formula; symmetry; case; theory; result
Co4WNb; F-43m, #216; -; hybrid DFT (HSE06); volume 12.9 Å³ per atom
MgBa2F6(10-10) surface; P-3m1, #164; film thickness 5.0 Å; DFT-PBEsol; electron affinity 0.74 eV